Calculated properties

compound; symmetry; case; theory; result; experiment
triclinic YBrClI; P-1, no. 2; +1% [010] uniaxial strain; DFT (LDA); hole effective mass (harmonic mean over directions) 3.579 m_e; -
orthorhombic Ge2N2O; Imm2, no. 44; -1% isotropic strain within the (100) plane; DFT-PBEsol; "hole effective mass (harmonic mean over directions) 1.376 m_e; energy difference ΔE with respect to the unstrained lattice 1.679 meV per atom; mean in-plane normal stress in the tension-positive convention -1.680 GPa"; -
SrZrTeO6; P312; -; DFT-PBEsol; "hole effective mass (harmonic mean over directions) 5.495 m_e; polycrystalline shear modulus in the Voigt-Reuss-Hill approximation 41.95 GPa; aggregate Young's modulus Y (VRH) 109.2 GPa; elastic constant C11 208.4 GPa; elastic constant C12 108.8 GPa"; -
rhombohedral Nb2LiKSe6; R3, no. 146; -; DFT-r2SCAN; hole effective mass (harmonic mean over directions) 0.587 m_e; -
CaSn2O5; C2/c; -; vdW-DF-cx; hole effective mass (harmonic mean over directions) 2.197 m_e; -
tetragonal Cu2Sb2O2SSe; P4mm, no. 99; -; TASK; hole effective mass (harmonic mean over directions) 0.433 m_e; -
Mg5SSeTe3; R3m; +2.4% uniaxial strain along [1-100], other dimensions held; DFT-r2SCAN; "hole effective mass (harmonic mean over directions) 0.556 m_e; energy difference ΔE with respect to the unstrained lattice 3.471 meV per atom; stress along the uniaxial loading direction (positive for tension) 1.559 GPa"; -
open-framework silicon (Si24); Cmcm, no. 63; +0.8% [001] uniaxial strain; DFT-PBEsol; "hole effective mass (harmonic mean over directions) 0.293 m_e; energy difference ΔE with respect to the unstrained lattice 0.521 meV per atom; stress along the uniaxial loading direction (positive for tension) 0.979 GPa"; unstrained Si (Fd-3m): hole mass 0.55 m_e (density-of-states)